Computed values

Compound; Symmetry; Theory; Result
cesium rubidium manganese fluoride (Cs2RbMnF6); I4/mmm; r2SCAN+U; formation energy -3.00 eV/atom
YFe4Co4Ni4 intermetallic; I4/mmm; DFT (r2SCAN); magnetic moment 1.57 μB/atom